## isolated Zn adatom at a close-packed step edge of Cu(100)
r²SCAN+rVV10 results
energy at the lower step edge relative to the terrace: -0.391 eV